Computed values

compound; space group; case; method; result
Ag3Ga intermetallic; P-6m2; -; r2SCAN; "plasma energy ħω_p (r2SCAN) 7.42 eV; r2SCAN resistivity of a square wire of width 8 nm at 300 K 17.7 uOhm cm; ρph(77 K) from Ziman's formula with r2SCAN 1.32 uOhm cm; τ_Drude (300 K, r2SCAN) 13.6 fs; r2SCAN relative temperature coefficient of the electron-phonon resistivity, d(ln ρ)/dT, at 300 K 0.346 % per K; r2SCAN electrical resistivity anisotropy ratio (max/min) 1.32"
ThSc2Co9 intermetallic; R-3m; (11-23) surface; r2SCAN; specific surface energy 2.10 J m-2